Calculated properties

* CsK2TlCl4 in P2/m: r2SCAN formation energy per atom -1.96 eV/atom
* NaSr2LiCl6 in R3: HSE06 calculated E_g 6.77 eV
* BeHgZn2S4 in R3m: LDA electron band mass 0.15 m₀
* Ti2Pt2GeSi in R3m: EV93 (remark: doubtful) one-third of the trace of the high-frequency dielectric tensor 18.11, directionally averaged long-wavelength refractive index 4.256
* Ge3P2As in C2/m: PBEsol minimum optical phonon frequency ω_min at the Γ point (imaginary modes negative) 60.17 1/cm
* PdAg in Pmmn: PBEsol (remark: doubtful) average Fermi velocity 3.677 10⁵ m/s
* In6PN4Sb in P3m1: PET-MAD-S 1.6 (machine-learned potential) stiffness matrix element C11 117.8 GPa, stiffness matrix element C12 66.86 GPa, stiffness matrix element C13 29.98 GPa, stiffness matrix element C33 70.22 GPa, stiffness matrix element C44 0.06 GPa
* InAl2NP2 in Imm2: PET-MAD-S 1.6 (machine-learned potential) formation energy per atom -0.66 eV/atom
* MgRhCuGa in Pmmm: MACE-MPA-0 (machine-learned potential) G_H 40.10 GPa, Young's modulus E in the Hill approximation 108.2 GPa, Poisson's ratio ν_H in the Hill approximation 0.349, longitudinal acoustic velocity (polycrystalline average) 4.782 km/s, transverse sound velocity v_t of the polycrystalline aggregate 2.305 km/s, Debye temperature from elastic constants 317.6 K
* Na4OCl2 in I4/mmm: PBEsol ε_s 14.2
* Hg2ZnSeTe2 in I-4m2: PBEsol+D3 stiffness matrix element C44 20.51 GPa, Poisson's ratio ν_H in the Hill approximation 0.369, longitudinal acoustic velocity (polycrystalline average) 3.089 km/s, transverse sound velocity v_t of the polycrystalline aggregate 1.409 km/s, Debye temperature from elastic constants 153.2 K
* Pd5Tl in Cmmm: r2SCAN V/N 16.0 Å3/atom
* CsBeAs in C2/m: PBEsol (remark: without LO-TO splitting) highest phonon wavenumber at q = 0 (without LO–TO splitting) 630 1/cm
* ScGe2SbSeS4 in Cm: RPA@r2SCAN formation energy per atom -0.73 eV/atom
* ScIn3O6 in R3, on the lattice of YIn3O6: r2SCAN (remark: without LO-TO splitting) highest phonon wavenumber at q = 0 (without LO–TO splitting) 570 1/cm
* Pb3MgSe2Te2 in R3m: mBEEF (remark: doubtful: it includes the strain energy of another functional's geometry) formation energy per atom -0.59 eV/atom